Relaxed structures from a DFT study of these cases:
- an O vacancy with added H near the interface of monoclinic HfO2(001) on amorphous SiO2
- an O vacancy near the interface of monoclinic HfO2(001) on amorphous SiO2

They can include metastable forms and reference structures, such as a clean host or a free molecule. Learned potentials proposed many of the starting structures, and made any amorphous part.

A periodic cell (HHf50O177Si39, charge +1), relaxed in HSE06:
267
Lattice="11.4649 0 0 0.1224 11.5557 0 0 0 26.6217" pbc="T T T"
O 0.525 4.085 0.043
O 10.479 1.841 0.095
O 2.873 8.648 0.077
O 7.931 8.849 0.102
O 3.436 11.323 0.093
O 1.196 6.729 0.225
O 6.108 4.152 0.299
O 2.762 2.298 0.501
O 9.628 5.285 0.543
O 0.578 9.299 0.504
O 7.444 0.27 0.604
Hf 5.679 11.411 0.638
O 5.465 7.019 0.727
Hf 3.555 6.785 0.892
Hf 9.982 9.022 0.958
Hf 0.764 2.239 1.21
Hf 7.715 4.505 1.227
Hf 9.104 0.808 1.395
Hf 4.683 3.195 1.371
Hf 2.383 10.1 1.543
Hf 0.109 5.589 1.58
O 3.58 4.922 1.75
Hf 6.801 8.015 1.665
O 1.169 0.32 1.776
O 8.277 2.704 1.805
O 5.813 9.746 1.871
O 10.608 7.36 2.001
O 5.437 1.462 2.353
O 10.098 10.706 2.391
O 0.877 3.78 2.538
O 7.717 6.18 2.453
O 3.252 8.354 2.557
O 10.793 1.756 2.732
O 8.591 8.684 2.708
O 6.271 4.038 2.816
O 3.81 10.965 2.798
O 1.619 6.269 2.855
O 3.504 2.862 3.212
O 10.302 5.129 3.236
O 8.112 0.574 3.273
O 1.215 9.744 3.265
O 5.856 7.594 3.475
Hf 0.184 0.006 3.639
Hf 7.109 2.304 3.667
Hf 2.59 4.63 3.685
Hf 9.465 6.979 3.692
Hf 4.799 9.357 3.734
Hf 3.934 1.065 4.015
Hf 10.823 3.364 4.144
Hf 1.734 7.941 4.119
Hf 8.63 10.316 4.082
Hf 6.282 5.704 4.157
O 1.898 0.806 4.41
O 8.818 3.052 4.505
O 4.286 5.404 4.479
O 6.617 10.047 4.453
O 11.188 7.582 4.564
O 5.823 1.332 5.029
O 10.505 10.567 5.041
O 1.268 3.654 5.101
O 8.179 5.947 5.11
O 3.605 8.266 5.154
O 11.115 1.482 5.338
O 6.564 3.795 5.381
O 2.034 6.089 5.431
O 8.909 8.402 5.354
O 4.342 10.733 5.352
O 3.555 2.067 5.89
O 1.327 8.988 5.922
O 8.243 11.319 5.92
O 10.463 4.393 5.961
O 5.919 6.616 6.038
Hf 1.557 1.758 6.269
Hf 8.443 4.075 6.328
Hf 10.81 8.653 6.315
Hf 6.244 10.984 6.281
Hf 3.897 6.374 6.365
Hf 9.857 0.45 6.698
Hf 5.275 2.769 6.7
Hf 3.067 9.676 6.732
Hf 0.739 5.076 6.773
Hf 7.66 7.372 6.767
O 2.086 11.465 7.038
O 8.92 2.26 7.138
O 4.32 4.549 7.142
O 6.676 9.148 7.105
O 11.277 6.871 7.219
O 10.832 10.314 7.638
O 6.164 1.074 7.66
O 1.605 3.373 7.721
O 8.53 5.676 7.763
O 3.955 7.979 7.761
O 4.743 10.541 7.936
O 0.055 1.327 7.958
O 6.969 3.647 7.992
O 9.318 8.226 7.996
O 2.41 5.93 8.059
O 8.78 0.119 8.525
O 4.223 2.443 8.525
O 1.976 9.33 8.523
O 11.109 4.726 8.635
O 6.617 7.05 8.666
Hf 7.854 1.899 8.898
Hf 5.622 8.824 8.927
Hf 1.044 11.143 8.86
Hf 3.268 4.21 8.959
Hf 10.196 6.535 9.006
Hf 4.654 0.616 9.28
Hf 9.338 9.865 9.327
Hf 0.097 2.91 9.377
Hf 7.031 5.224 9.411
Hf 2.45 7.577 9.431
O 2.651 0.298 9.659
O 7.357 9.528 9.743
O 9.579 2.506 9.878
O 5.024 4.913 9.857
O 0.479 7.123 9.912
O 11.217 10.152 10.192
O 6.531 0.862 10.262
O 1.931 3.244 10.333
O 8.89 5.466 10.414
O 4.373 7.74 10.384
O 7.276 3.325 10.545
O 5.103 10.225 10.519
O 0.41 1.024 10.552
O 9.627 7.968 10.643
O 2.761 5.598 10.678
O 4.25 1.672 11.053
O 2.08 8.791 11.14
O 8.932 10.944 11.146
O 11.182 3.914 11.361
Hf 2.268 1.219 11.529
O 6.638 6.147 11.482
Hf 9.135 3.64 11.615
Hf 4.658 5.915 11.631
Hf 7.037 10.423 11.615
Hf 0.096 8.279 11.679
Hf 6.064 2.203 11.799
Hf 10.718 11.544 11.832
Hf 3.829 9.446 11.906
Hf 1.483 4.649 12.008
Hf 8.451 7.036 12.114
O 2.982 11.125 12.295
O 7.502 8.706 12.42
O 4.936 3.881 12.518
O 1.368 6.807 12.627
O 11.013 9.857 12.698
O 9.586 1.67 12.784
O 7.154 0.662 12.869
O 2.436 2.929 12.853
O 9.136 5.053 13.033
O 10.403 7.142 12.995
O 3.946 7.633 12.984
O 0.675 0.66 13.148
O 7.558 3.059 13.052
O 5.422 10.491 13.078
O 3.134 5.324 13.351
O 4.712 1.6 13.56
Si 8.199 1.688 13.64
Si 3.906 3.118 13.551
H 11.481 5.067 13.592
Si 2.651 6.853 13.621
Si 10.134 5.848 14.082
Si 5 0.059 14.212
O 1.585 9.813 14.278
Si 0.824 11.283 14.463
O 8.697 6.794 14.6
O 10.783 11.028 15.05
O 3.889 11.054 15.037
O 3.795 3.411 15.091
O 2.277 7.409 15.086
O 8.178 1.659 15.257
O 6.102 0.254 15.359
O 10.51 5.289 15.601
Si 1.621 8.813 15.569
O 1.506 0.405 15.717
O 9.005 9.157 15.777
Si 8.503 7.623 15.979
O 11.55 8.676 16.032
Si 10.415 9.852 16.107
Si 6.868 1.37 16.224
Si 2.907 11.14 16.299
O 5.978 2.722 16.411
Si 4.577 3.549 16.488
O 6.976 7.661 16.466
O 4.748 5.138 16.676
O 2.489 9.609 16.686
Si 10.468 5.765 17.164
O 9.328 6.914 17.187
O 3.458 0.344 17.534
O 0.437 6.403 17.535
O 3.558 2.98 17.589
O 4.726 7.661 17.624
O 10.413 10.501 17.561
O 7.205 0.756 17.673
Si 6.239 8.245 17.782
O 6.477 9.832 17.803
Si 4.356 6.104 17.918
O 10.197 4.645 18.335
O 2.826 5.971 18.332
Si 3.13 1.669 18.415
Si 7.098 11.043 18.685
O 1.564 1.649 18.767
Si 1.366 6.355 18.852
O 5.275 5.55 19.118
Si 10.148 10.656 19.137
O 6.781 7.687 19.214
O 8.54 10.713 19.355
O 10.779 0.431 19.627
O 1.396 7.774 19.591
O 4.056 1.665 19.715
Si 10.861 4.397 19.828
O 5.994 11.299 19.832
O 0.77 5.25 19.864
O 10.817 9.415 19.932
Si 0.494 1.47 19.974
Si 6.294 6.384 20.038
O 11.209 2.87 20.148
O 7.545 5.452 20.373
Si 0.796 8.942 20.5
O 1.894 10.143 20.484
Si 4.918 0.721 20.692
O 9.912 4.846 21.058
O 1.323 0.999 21.3
O 5.486 6.742 21.405
O 5.968 1.653 21.482
Si 8.427 4.989 21.638
Si 2.31 11.211 21.643
O 3.919 11.495 21.596
O 5.275 4.131 21.941
O 0.605 8.476 22.043
O 7.806 3.574 22.199
Si 6.306 2.953 22.361
Si 5.058 5.636 22.507
O 8.352 6.167 22.769
O 3.561 5.767 23.04
O 1.811 10.559 23.062
Si 0.791 9.314 23.411
O 6.007 5.798 23.808
O 6.043 2.434 23.883
O 10.827 9.829 23.938
Si 7.384 6.577 24.017
O 10.117 0.699 24.323
O 1.686 4.714 24.343
O 7.095 8.138 24.266
O 11.248 2.976 24.407
Si 3.214 5.165 24.511
O 8.305 10.366 24.463
O 3.507 1.411 24.576
O 1.327 8.359 24.596
O 10.671 5.475 24.765
Si 9.823 10.752 24.781
Si 4.785 2.412 24.873
O 4.114 3.868 24.895
Si 0.323 4.357 25.055
Si 11.082 1.608 25.198
Si 7.279 9.402 25.275
O 8.102 6.006 25.364
O 1.111 1.065 25.679
O 3.464 6.216 25.657
O 5.955 10.206 25.684
Si 9.66 6.192 25.791
Si 2.747 1.088 25.972
O 10.123 7.698 26.014
Si 1.374 8.205 26.192
O 5.184 1.823 26.352
O 9.97 10.756 26.401

A periodic cell (HHf50O177Si39, net moment 1 μB), relaxed in HSE06:
267
Lattice="11.4649 0 0 0.1224 11.5557 0 0 0 26.6217" pbc="T T T"
O 10.496 1.839 0.115
O 0.526 4.089 0.06
O 2.87 8.654 0.092
O 7.935 8.832 0.101
O 3.45 11.334 0.094
O 1.179 6.742 0.217
O 6.16 4.161 0.317
O 2.779 2.308 0.516
O 9.627 5.307 0.52
O 0.582 9.315 0.52
O 7.453 0.264 0.627
Hf 5.687 11.41 0.676
O 5.448 7.025 0.762
Hf 3.538 6.792 0.947
Hf 9.991 9.023 0.978
Hf 0.782 2.243 1.23
Hf 7.757 4.496 1.262
Hf 9.12 0.799 1.416
Hf 4.724 3.203 1.396
Hf 0.12 5.596 1.59
Hf 2.401 10.11 1.556
Hf 6.813 8.001 1.68
O 1.189 0.325 1.782
O 8.309 2.695 1.825
O 3.609 4.912 1.757
O 5.846 9.74 1.887
O 10.618 7.361 2.008
O 5.465 1.459 2.367
O 10.122 10.7 2.405
O 0.899 3.788 2.548
O 7.738 6.178 2.473
O 3.277 8.366 2.566
O 10.817 1.756 2.746
O 8.608 8.68 2.72
O 6.298 4.028 2.835
O 1.667 6.281 2.821
O 3.848 10.973 2.787
O 3.538 2.866 3.227
O 10.316 5.127 3.234
O 8.141 0.569 3.292
O 1.244 9.751 3.275
O 5.884 7.594 3.496
Hf 0.209 0.012 3.66
Hf 7.141 2.301 3.697
Hf 2.612 4.631 3.695
Hf 9.483 6.981 3.716
Hf 4.829 9.361 3.748
Hf 3.964 1.066 4.033
Hf 1.76 7.943 4.131
Hf 8.658 10.31 4.106
Hf 10.847 3.364 4.166
Hf 6.31 5.7 4.184
O 1.929 0.808 4.409
O 8.847 3.051 4.519
O 4.313 5.406 4.475
O 6.646 10.049 4.459
O 11.216 7.577 4.565
O 5.856 1.33 5.042
O 1.297 3.654 5.103
O 8.212 5.944 5.132
O 10.538 10.567 5.052
O 3.633 8.267 5.155
O 11.146 1.481 5.343
O 4.372 10.737 5.349
O 6.6 3.793 5.394
O 2.055 6.088 5.404
O 8.942 8.397 5.372
O 3.59 2.062 5.9
O 1.355 8.978 5.925
O 8.275 11.306 5.935
O 10.489 4.389 5.971
O 5.948 6.602 6.055
Hf 1.587 1.76 6.285
Hf 10.841 8.636 6.341
Hf 6.275 10.972 6.3
Hf 8.472 4.071 6.362
Hf 3.917 6.374 6.368
Hf 9.895 0.436 6.72
Hf 5.314 2.763 6.721
Hf 3.096 9.68 6.742
Hf 0.767 5.082 6.792
Hf 7.688 7.359 6.803
O 2.121 11.468 7.034
O 8.957 2.249 7.14
O 4.36 4.545 7.132
O 6.699 9.129 7.094
O 11.293 6.863 7.228
O 10.869 10.293 7.649
O 6.205 1.061 7.667
O 1.64 3.37 7.713
O 8.564 5.663 7.798
O 3.988 7.978 7.753
O 4.776 10.537 7.931
O 0.094 1.314 7.957
O 7.009 3.636 8.007
O 2.443 5.933 8.009
O 9.343 8.21 8.025
O 8.829 0.103 8.532
O 4.269 2.442 8.532
O 2.009 9.348 8.51
O 11.156 4.726 8.647
O 6.657 7.046 8.693
Hf 7.897 1.886 8.91
Hf 5.651 8.821 8.944
Hf 1.081 11.14 8.875
Hf 3.325 4.222 8.956
Hf 10.215 6.527 9.065
Hf 4.696 0.611 9.293
Hf 0.158 2.909 9.39
Hf 2.492 7.582 9.428
Hf 9.373 9.842 9.357
Hf 7.077 5.218 9.477
O 2.699 0.291 9.657
O 7.382 9.565 9.71
O 9.639 2.461 9.872
O 5.07 4.88 9.859
O 0.501 7.15 9.893
O 11.256 10.143 10.207
O 6.583 0.853 10.265
O 2.032 3.209 10.295
O 4.405 7.799 10.373
O 7.335 3.291 10.544
O 8.965 5.402 10.461
O 5.137 10.259 10.513
O 0.462 1.002 10.56
O 2.76 5.75 10.566
O 9.666 7.936 10.712
O 4.311 1.642 11.078
O 2.092 8.796 11.132
O 8.966 10.941 11.15
O 11.29 3.834 11.33
Hf 2.318 1.201 11.541
O 6.689 6.06 11.51
Hf 9.238 3.605 11.597
Hf 7.048 10.466 11.589
Hf 4.626 5.821 11.658
Hf 0.109 8.25 11.688
Hf 6.123 2.209 11.815
Hf 10.757 11.516 11.838
Hf 1.681 4.637 11.918
Hf 3.862 9.425 11.884
Hf 8.356 7.016 12.313
O 7.474 8.729 12.325
O 3.01 11.106 12.31
O 5.027 3.82 12.616
O 1.395 6.834 12.649
O 11.009 9.816 12.716
O 9.632 1.614 12.81
O 7.184 0.664 12.886
O 2.502 2.857 12.881
O 7.629 3.056 13.044
O 3.972 7.669 12.999
O 10.452 7.036 13.114
O 5.45 10.463 13.091
O 0.688 0.631 13.164
O 9.423 4.818 13.17
O 3.196 5.367 13.336
O 4.74 1.534 13.618
Si 8.242 1.684 13.649
Si 3.961 3.034 13.578
H 0.422 4.853 13.621
Si 2.687 6.884 13.623
Si 10.608 5.602 13.9
Si 5.022 -0.001 14.245
O 8.082 6.882 14.312
O 1.595 9.806 14.293
Si 0.823 11.266 14.479
O 3.817 3.428 15.096
O 2.295 7.401 15.107
O 3.922 10.981 15.092
O 10.783 11.003 15.076
O 8.183 1.656 15.273
O 6.128 0.213 15.392
O 10.666 5.387 15.504
O 8.971 9.056 15.534
Si 1.602 8.795 15.569
O 1.52 0.401 15.717
Si 8.242 7.604 15.723
O 11.52 8.624 15.97
Si 10.339 9.747 16.009
Si 6.874 1.358 16.234
Si 2.897 11.112 16.314
O 5.98 2.711 16.428
O 6.806 7.805 16.411
Si 4.587 3.555 16.494
O 4.755 5.141 16.733
O 2.424 9.6 16.72
O 9.064 6.776 16.878
Si 10.341 5.817 17.045
O 10.191 10.292 17.505
O 3.429 0.329 17.557
O 3.547 2.979 17.575
O 0.165 6.596 17.622
O 4.599 7.689 17.63
O 7.196 0.758 17.7
Si 6.113 8.284 17.77
Si 4.211 6.133 17.897
O 6.356 9.867 17.867
O 2.633 5.997 18.118
O 10.098 4.63 18.163
Si 3.089 1.679 18.392
O 1.513 1.683 18.701
Si 7.04 11.06 18.719
Si 1.23 6.361 18.804
Si 10.066 10.565 19.075
O 4.992 5.629 19.215
O 6.674 7.657 19.169
O 10.758 0.348 19.44
O 8.474 10.686 19.393
O 3.978 1.696 19.719
Si 10.74 4.351 19.663
O 0.683 5.151 19.724
O 1.367 7.693 19.682
Si 0.398 1.442 19.853
O 10.768 9.361 19.907
O 5.948 11.354 19.869
O 11.032 2.808 19.989
Si 6.145 6.398 20.03
O 7.376 5.411 20.3
Si 0.74 8.907 20.513
O 1.831 10.113 20.47
Si 4.834 0.757 20.702
O 9.792 4.847 20.879
O 1.197 0.984 21.206
O 5.455 6.795 21.449
O 5.859 1.69 21.517
Si 8.334 4.994 21.53
Si 2.211 11.223 21.6
O 3.817 11.522 21.577
O 5.234 4.175 21.983
O 7.761 3.58 22.142
O 0.539 8.483 22.065
Si 6.261 2.984 22.373
Si 5.038 5.683 22.55
O 8.302 6.186 22.651
O 1.722 10.601 23.034
O 3.55 5.812 23.098
Si 0.743 9.334 23.421
O 6.015 5.841 23.826
O 6.064 2.466 23.903
Si 7.409 6.611 23.957
O 10.776 9.824 23.958
O 7.128 8.172 24.232
O 10.128 0.707 24.342
O 11.232 2.989 24.427
O 1.718 4.661 24.369
O 8.28 10.413 24.496
O 3.53 1.441 24.593
Si 3.225 5.173 24.56
O 1.327 8.406 24.604
O 10.728 5.509 24.762
Si 9.804 10.772 24.808
Si 4.812 2.434 24.903
O 4.157 3.896 24.932
Si 0.338 4.359 25.072
Si 11.092 1.617 25.218
O 8.163 6.032 25.268
Si 7.275 9.409 25.287
O 1.129 1.083 25.678
O 3.446 6.225 25.704
O 5.948 10.196 25.712
Si 9.69 6.218 25.77
Si 2.764 1.105 25.985
O 10.146 7.723 26.013
Si 1.372 8.222 26.202
O 5.211 1.835 26.374
O 9.966 10.766 26.424

A periodic cell (HHf50O177Si39, charge -1), relaxed in HSE06:
267
Lattice="11.4649 0 0 0.1224 11.5557 0 0 0 26.6217" pbc="T T T"
O 10.513 1.823 0.12
O 0.545 4.079 0.067
O 2.872 8.646 0.105
O 7.941 8.801 0.087
O 3.464 11.326 0.095
O 1.17 6.746 0.221
O 6.181 4.155 0.318
O 2.796 2.299 0.516
O 9.648 5.306 0.506
O 0.588 9.316 0.532
O 7.469 0.244 0.618
Hf 5.704 11.392 0.658
O 5.421 7.02 0.787
Hf 3.511 6.782 0.992
Hf 9.992 9.018 0.98
Hf 0.795 2.234 1.24
Hf 7.775 4.49 1.263
Hf 9.127 0.793 1.421
Hf 4.739 3.194 1.398
Hf 0.123 5.59 1.597
Hf 2.405 10.104 1.57
Hf 6.803 7.996 1.676
O 1.197 0.319 1.787
O 8.32 2.686 1.82
O 3.614 4.891 1.767
O 5.84 9.739 1.883
O 10.614 7.353 2.003
O 5.47 1.447 2.362
O 10.126 10.694 2.401
O 7.737 6.177 2.455
O 0.9 3.782 2.552
O 3.274 8.363 2.584
O 10.821 1.748 2.745
O 8.603 8.681 2.711
O 6.305 4.019 2.83
O 1.684 6.28 2.817
O 3.844 10.963 2.804
O 3.545 2.856 3.233
O 10.314 5.122 3.23
O 8.141 0.565 3.287
O 1.248 9.749 3.294
O 5.891 7.597 3.501
Hf 0.202 0.006 3.672
Hf 7.134 2.291 3.701
Hf 2.614 4.618 3.707
Hf 9.475 6.982 3.715
Hf 4.827 9.357 3.765
Hf 3.958 1.057 4.044
Hf 8.649 10.305 4.112
Hf 10.843 3.355 4.172
Hf 6.302 5.695 4.183
Hf 1.756 7.939 4.157
O 1.921 0.804 4.411
O 8.84 3.039 4.515
O 4.305 5.412 4.469
O 6.636 10.057 4.458
O 11.209 7.589 4.554
O 5.85 1.327 5.046
O 1.292 3.647 5.101
O 8.201 5.944 5.107
O 10.53 10.563 5.054
O 3.63 8.267 5.169
O 11.137 1.476 5.346
O 6.589 3.789 5.39
O 2.049 6.085 5.413
O 8.928 8.4 5.356
O 4.362 10.73 5.366
O 3.58 2.04 5.906
O 8.262 11.308 5.929
O 10.479 4.374 5.965
O 5.934 6.591 6.05
O 1.353 8.95 5.969
Hf 1.577 1.746 6.295
Hf 10.821 8.636 6.349
Hf 6.262 10.979 6.316
Hf 8.458 4.058 6.364
Hf 3.907 6.375 6.387
Hf 9.87 0.441 6.742
Hf 5.3 2.761 6.732
Hf 0.751 5.072 6.798
Hf 7.669 7.364 6.795
Hf 3.097 9.67 6.779
O 2.102 11.449 7.042
O 4.319 4.534 7.11
O 6.675 9.136 7.087
O 8.938 2.254 7.162
O 11.256 6.845 7.193
O 6.185 1.057 7.684
O 1.622 3.352 7.701
O 8.535 5.665 7.747
O 10.856 10.29 7.654
O 3.978 7.965 7.769
O 4.763 10.542 7.945
O 0.071 1.298 7.957
O 6.984 3.626 8.003
O 2.418 5.926 8.043
O 9.322 8.216 8.002
O 8.797 0.108 8.529
O 4.261 2.453 8.531
O 11.152 4.722 8.634
O 2.055 9.358 8.603
O 6.654 7.064 8.674
Hf 1.079 11.148 8.905
Hf 7.852 1.894 8.963
Hf 3.304 4.22 8.968
Hf 10.177 6.523 9.046
Hf 5.644 8.834 8.95
Hf 4.672 0.622 9.324
Hf 0.116 2.885 9.374
Hf 9.366 9.851 9.364
Hf 7.058 5.214 9.455
Hf 2.425 7.553 9.485
O 2.68 0.34 9.659
O 7.363 9.591 9.701
O 5.031 4.965 9.803
O 0.463 7.191 9.83
O 9.591 2.451 9.886
O 11.258 10.152 10.202
O 6.526 0.875 10.325
O 1.983 3.227 10.283
O 8.946 5.356 10.337
O 4.395 7.781 10.396
O 5.093 10.225 10.533
O 0.472 1.019 10.565
O 7.276 3.314 10.574
O 2.769 5.648 10.662
O 9.648 7.932 10.676
O 4.259 1.71 11.057
O 8.972 10.974 11.117
O 11.213 3.773 11.272
O 2.074 8.557 11.31
O 6.686 6.135 11.448
Hf 2.333 1.226 11.597
Hf 9.158 3.651 11.603
Hf 4.673 6.018 11.602
Hf 7.038 10.505 11.594
Hf 11.465 8.246 11.715
Hf 10.626 0.018 11.835
Hf 1.454 4.58 11.93
Hf 6.006 2.198 11.962
Hf 3.867 9.365 11.964
O 2.97 11.058 12.221
O 7.522 8.808 12.343
Hf 8.345 7.069 12.428
O 5.007 3.992 12.481
O 0.629 6.337 12.489
O 11.024 9.893 12.696
O 9.655 1.68 12.81
O 7.263 0.658 12.886
O 2.508 2.991 12.868
O 9.551 5.1 12.944
O 4.252 7.59 13.022
O 7.647 3.101 13.091
O 5.452 10.418 13.089
O 0.702 0.716 13.178
O 3.172 5.357 13.297
O 10.245 7.395 13.295
Si 3.762 3.809 13.522
O 4.894 1.48 13.568
H 0.326 4.434 13.592
Si 10.885 5.824 13.624
Si 8.269 1.704 13.657
Si 5.08 0.012 14.226
O 1.592 9.904 14.228
O 7.83 6.882 14.329
Si 3.771 6.799 14.507
Si 0.812 11.329 14.484
O 2.254 7.466 14.814
O 4.032 3.571 15.042
O 3.941 11.017 15.054
O 10.766 11.039 15.068
O 8.215 1.631 15.277
O 10.922 5.603 15.276
O 6.196 0.095 15.404
Si 1.598 8.792 15.412
O 8.949 9.037 15.495
O 1.523 0.401 15.748
Si 8.217 7.584 15.706
O 11.52 8.631 15.845
Si 10.33 9.729 15.942
Si 6.918 1.264 16.227
Si 2.906 11.058 16.266
O 6.007 2.592 16.465
Si 4.659 3.482 16.51
O 6.867 7.793 16.539
O 2.438 9.532 16.606
O 9.12 6.692 16.73
Si 10.48 5.848 16.823
O 4.918 4.978 17.026
O 3.482 2.824 17.387
O 10.197 10.216 17.469
O 3.421 0.184 17.577
O 0.189 6.676 17.569
O 7.272 0.692 17.701
O 4.605 7.645 17.653
Si 6.093 8.281 17.83
O 10.239 4.6 17.914
O 6.285 9.87 17.905
O 2.62 5.947 18.029
Si 4.213 6.096 17.962
Si 3.078 1.583 18.311
O 1.509 1.604 18.65
Si 1.239 6.366 18.739
Si 7.054 11.026 18.729
Si 10.07 10.499 19.034
O 6.62 7.708 19.265
O 10.729 0.305 19.399
O 4.814 5.762 19.423
O 8.481 10.589 19.384
Si 10.735 4.337 19.471
O 3.997 1.696 19.622
O 0.659 5.156 19.643
O 1.421 7.664 19.669
Si 0.369 1.412 19.777
O 11.018 2.796 19.842
O 10.795 9.314 19.88
O 5.993 11.378 19.897
Si 6.076 6.46 20.122
O 7.275 5.408 20.279
O 1.836 10.103 20.441
Si 0.769 8.876 20.486
O 9.715 4.819 20.65
Si 4.822 0.78 20.653
O 1.148 0.979 21.158
Si 8.316 4.971 21.425
O 3.666 0.005 21.523
O 5.799 1.734 21.497
O 5.514 6.863 21.593
Si 2.188 11.237 21.555
O 5.236 4.21 22.018
O 0.574 8.468 22.049
O 7.763 3.561 22.074
Si 6.257 3 22.356
Si 5.067 5.703 22.626
O 8.326 6.14 22.586
O 1.718 10.614 23
O 3.578 5.839 23.166
Si 0.759 9.335 23.399
O 6.088 2.463 23.887
O 6.071 5.804 23.884
Si 7.466 6.585 23.913
O 10.783 9.814 23.928
O 7.181 8.15 24.195
O 10.145 0.694 24.341
O 11.224 2.984 24.438
O 1.757 4.594 24.373
O 8.294 10.402 24.488
O 3.554 1.436 24.595
Si 3.242 5.151 24.599
O 1.342 8.432 24.606
O 10.797 5.524 24.763
Si 9.819 10.756 24.797
Si 4.844 2.422 24.901
O 4.197 3.887 24.953
Si 0.366 4.341 25.079
Si 11.104 1.605 25.221
O 8.236 6.019 25.216
Si 7.296 9.379 25.267
O 1.148 1.079 25.671
O 5.966 10.166 25.697
O 3.425 6.189 25.756
Si 9.739 6.222 25.759
Si 2.782 1.099 25.985
O 10.176 7.732 26.002
Si 1.373 8.227 26.205
O 5.242 1.821 26.369
O 9.979 10.748 26.412
